Simulation summary

compound, space group, case, theory, remark, result
gas-phase reaction Pt(MeCp)Me3 + NH3 → PtMe3(NH2) + MeCpH, -, -, CCSD(T)//PBE0-D3(BJ), not checked against measurements; the saddle lies below the separated products; the barrier from the reactants' complex may be much higher, single-step enthalpy of the transition state relative to separated reactants at 298 K 118.2 kJ mol⁻¹
"oxygen vacancy in amorphous mixed Ga–Zn oxide, metal ratio Ga:Zn = 1:1", -, "162-atom supercell, sample 6, EF at the CBM, referenced to ½O2", DD-PBE0, a learned potential made the glass; not checked against measurements, "formation energy of the most stable site plus percolation barrier for migration, charge +2 6.26 eV"
clean surface of InGaZnO4 in the amorphous phase, -, "reacted CF2 (split into CF (on Ga and O) and F (on Ga and Zn)), surface concentration Γ = 0.86 nm⁻²", r²SCAN on r²SCAN+rVV10 geometries, "one small patch, and a learned potential made the glass; other products may be lower", "vacuum level (VL) shift due to the adsorbate, referenced to the adsorbate-free surface -0.29 eV"
Yb-doped wurtzite GaN with Yb on 16.7% of cation sites, -, "zero external stress, random alloy modelled by one Ga40Yb8N48 SQS", DFT (PBEsol), not checked against measurements, k_t² 5.0 %
gaseous PbF4, -, name: lead tetrafluoride, ωB97M-V without VV10//ωB97X-D3(BJ), -, dipole moment 0.02 D
cyclo[CH(SiI)CHCHCHCH]* → Cp* + SiI* (* = adsorbed) on Si-terminated tetragonal MoSi2(112), -, -, optB88-vdW//rev-vdW-DF2, the same calculation in rev-vdW-DF2 missed its lab check, Ea from the adsorbed reactant 0.87 eV
zinc-blende InP, -, "Ru on the In site, charge state +1", HSE06 (partly with r²SCAN force constants) + T-matrix, "not checked against measurements; the defect's scattering is probably a little low; a weak resonance can come from the cell's size; from a small supercell, whose images affect the defect strongly", resonant frequency of phonon–defect scattering 3.0 THz
hydrogenated amorphous silicon carbonitride (SiCN:H) with 21% H (modelled as Si46N32C26H28), -, "reaction Si-H + NH3 → Si-NH2 + H2 of one molecule with one Si-H bond, at one 1.48 Å bond picked as typical, with the attacked Si bonded to 1 H, 1 N and 2 C, and the leaving H to 1 Si", r²SCAN+rVV10, this method missed its lab check on reaction energies; the glass is a bond-switching model; this glass's gap and easiest reactions may be those of defects, "Gibbs energy of reaction ΔrG (25 °C, by-product as a free gas, all partial pressures 1 bar) 0.01 eV; Gibbs energy of reaction ΔrG (400 °C, by-product as a free gas, all partial pressures 1 bar) 0.13 eV; Gibbs energy of reaction ΔrG (900 °C, by-product as a free gas, all partial pressures 1 bar) 0.24 eV"
clean copper (111) surface, -, "ordered monolayer of the alcohol C8H18O (R-OH → RO* + ½ H2, R = octyl), 5.21 molecules per square nanometre, with 2 in the computational cell", rev-vdW-DF2, this kind of calculation missed its lab check, "monolayer thickness d between the uppermost atoms of the uncoated substrate and of the molecules, neglecting H 10.7 Å"
polar orthorhombic (Pca21) Hf0.5Zr0.5O2, -, "(111) film at +3% biaxial strain, one quasi-random Hf16Zr16O64 cell", r²SCAN+rVV10, -, "mean Hf charge state from Bader partitioning, positive for electron loss 2.74 e; mean Zr charge state from Bader partitioning, positive for electron loss 2.69 e; mean O charge state from Bader partitioning, positive for electron loss -1.36 e"
"fluorinated α-Al2O3(0001), with 15.3 F per nm²", -, "ligand transfer F* + AlCl(CH3)2 → CH3* + AlFCl(CH3), which hands CH3 to a top Al atom (originally bonded to 3 O and 3 F), 1.37 nm² cell", ωB97M-V//r²SCAN+rVV10, r2SCAN+rVV10 missed its lab check on barriers; a surface atom is also pulled from its site, "activation barrier relative to the adsorbed state 1.68 eV; ETS − E_separated reactants 1.26 eV; barrier for the reverse step, starting from the adsorbed products 0.79 eV"
the aqueous cleavage of the Ge-Si bond of GeF3-SiH3 (a cluster model of SiGe) by HF, -, "3 further explicit waters, etchant at 1 mol/L, associative path", r²SCAN-D4/SMD//B3LYP-D4, this method missed its lab check; the change with temperature is unreliable; ωB97M-V's barriers for Ge and SiGe are far above those from measured etch rates, log10 of the per-bond transition state theory rate in s⁻¹ at 80 °C in 1 M etchant -10.9
gas-phase reaction cyclo[C(CH2CH3)CH2CH2CH2CH2CH] → cyclo[C(CHCH2)CH2CH2CH2CH2CH] + H2, -, -, optB88-vdW//PBE0-D3(BJ), not checked against measurements, reaction enthalpy at 298 K 93.4 kJ mol⁻¹
clean TiN(100), -, "reaction Ru(chd)(CO)3 → Ru(chd)(CO)2* + CO* (Ru(chd)(CO)3 = tricarbonyl(1,3-cyclohexadiene)ruthenium) at a full inhibitor layer of butanal (bound by butanal → C4H7O* + ½ H2; 5.6 per nm²), less one molecule per cell,, in-plane cell area 1.78 nm², pressure of the gas 10 Pa", transition-state theory on r²SCAN+rVV10, "not checked against measurements; its electronic state is in doubt; the product can fall back, so it assumes a further step that takes 1 s; with estimated vibrations", "log10(r_net / s⁻¹) per site at 150 °C, competing reactions neglected -23.1; log10(r_net / s⁻¹) per site at 250 °C, competing reactions neglected -21.6; log10(r_net / s⁻¹) per site at 350 °C, competing reactions neglected -20.6"
the gas-phase dissociation Te(OMe)2⁺ → Te(OMe)⁺ + OCH3, -, -, ωB97M-V//ωB97X-D3(BJ), not checked against measurements, 0 K dissociation energy 2.67 eV
GaN, #186, "Ni substituting for Ga at a mixed (a+c) threading dislocation, Burgers vector b = 1/3⟨11-23⟩, ξ ∥ [0001], glide plane (1-100), most stable core structure found, defect spacing of 10.4 Å along the dislocation line", r2SCAN meta-GGA, this method missed its lab check in Si; may not be converged with the cell's size, "defect–dislocation binding energy for q = 0, positive for attraction 1.51 eV; defect–dislocation binding energy for q = -1, positive for attraction 1.56 eV"
solid Sn(C10H22Se2)Cl4 (C10H22Se2 has SMILES CCCC[Se]CC[Se]CCCC), -, "molecular crystal, sp. gr. C2/c, Z(primitive) = 2", rev-vdW-DF2, -, mass per unit volume 2.059 g/cm3; lattice parameter (unique axis) 11.768 Å; lowest optical phonon frequency at q = 0 17 1/cm
Ir, Fm-3m, Cu on Ir's site at the intrinsic stacking fault on (111), r2SCAN meta-GGA, this method missed its lab check, "change in fault energy per 1% of sites, estimated for a dilute random solid solution -16.8 mJ/m²"
amorphous indium-gallium oxide (1:1 In:Ga), -, "In atom (bonded to 4 O; 1.82 Å from the defect) at an O vacancy holding one H (charge -1; as H on metal; the missing O was bonded to 3 In and 1 Ga; nearest metals Ga at 1.7 Å, In at 1.8 Å, In at 2.5 Å, Ga at 3.6 Å and Ga at 3.7 Å)", r2SCAN meta-GGA, "not checked against measurements; a learned potential made the glass; metals trap two of the electrons, and in HSE06 such forms are almost never as stable as charge +1; without the cell's charged background, about 0.2 eV higher per unit of positive charge; with the core hole its sign may differ", "initial-state In 1s core-level binding energy shift relative to the In average in the defect-free film -0.23 eV; In 1s BE shift (initial state only, same atom, defective minus pristine) -0.45 eV"
Pt3Bi2Se2, #199, at the r2SCAN equilibrium geometry, HSE06 + Boltzmann transport with a constant relaxation time, the same calculation in r2SCAN missed its lab check on Hall coefficients for a constant mean free path, "ordinary RH at 295 K (low-field limit, negative if electron-like) 8.81 ×10⁻¹⁰ m³/C"
amorphous In-Ga-Zn oxide (In:Ga:Zn = 3:1:2), -, "In atom (bonded to 5 O; 3.13 Å from the defect) at an O vacancy (charge +2; the missing O was bonded to 1 In, 1 Ga and 2 Zn; nearest metals Zn at 2.6 Å, Zn at 2.9 Å, Ga at 3.1 Å, In at 3.1 Å and In at 3.4 Å)", LAK on r²SCAN geometries, "such values missed their lab check, which had only other elements; a learned potential made the glass; includes a lasting rearrangement of the glass", ¹¹⁵In quadrupole coupling C_Q (eQV_zz/h) 342 MHz
Ni at the Rh(111)/β-Si3N4(0001) coincidence interface, -, "substitutional solute on the Rh sublattice at 3.3 Å from the interfacial plane, 1.56 nm² per solute, 25:3 supercell matching, rotation 30°, in-plane strain in Si3N4 of 2% and 2%", r2SCAN meta-GGA, "not checked against measurements; an idealized interface, with no sites tried inside the Si3N4", segregation energy relative to a substitutional site in bulk Rh (negative = favorable segregation) -0.17 eV
gas-phase reaction TiCl2(OH)2 → TiCl2(OH) + OH, -, -, a collision-limit estimate on r²SCAN-D4//PBE0-D3(BJ), not checked against measurements, upper limit of log10 k∞ (k∞ in s⁻¹) at 200 °C -31.3; upper limit of log10 k∞ (k∞ in s⁻¹) at 300 °C -22.8; upper limit of log10 k∞ (k∞ in s⁻¹) at 400 °C -16.8
Si at the Σ11 (113)[1-10] symmetric tilt grain boundary in bcc Mo, -, one solute atom per 0.99 nm², DFT (PBEsol), the same calculation in r2SCAN missed its lab check, "lowest segregation energy, referenced to a substitutional site in bulk Mo (negative values favour segregation) -1.25 eV"